Calculated properties

formula, space group, theory, principal component of the electric field gradient at the gold site [×10²¹ V/m²], Au quadrupolar asymmetry parameter η_Q, absolute value of eQV_zz/h at the gold nucleus [MHz], highest-frequency Au NQR line [MHz]
cadmium gold oxide CdAu₂O₄, "I4₁/a, tetragonal", r²SCAN, 10.8, 0.89, 143, 80.6
lanthanum gold arsenide La₃Au₂As₄, "C2/m, monoclinic", r2SCAN+rVV10, 18.9, 0.62, 250, 133